Task: estimate the r²SCAN-L result for Ru₄As₆BiP [Cm] (remark: doubtful: it includes the strain energy of another functional's geometry).
Answer: mixing energy relative to Ru₂As₃P and Ru₂As₃Bi in the Pm structure 14.47 meV atom⁻¹